Calculated properties

r²SCAN with semicore states gives a Ga atom (bonded to 4 O at 1.81 to 1.86 Å) in amorphous Ga-Zn-O with Ga:Zn = 5:1 (non-defective cell, melt-quench realization 3) (remark: such values missed their lab check; a learned potential made the glass) a gallium-71 quadrupolar coupling C_Q of 13.7 MHz.
HSE06 on r²SCAN geometries gives a Ga atom (bonded to 5 O; 3.10 Å from the defect) at interstitial H (charge -1; as H on metal; nearest metals Ga at 1.5 Å, Ga at 2.7 Å, Ga at 2.8 Å, Ga at 2.9 Å and Ga at 3.1 Å) in amorphous In-Ga-O with In:Ga = 1:5 (remark: such values missed their lab check; a learned potential made the glass; usually not the lowest form at this charge; the sign means little, as η is near 1) a gallium-71 quadrupolar coupling C_Q of 18.8 MHz.